Computed values

alpha-osmium tetraphosphide by DFT-PBEsol → average nearest-neighbor distance at the 6-coordinate Os site 2.379 Å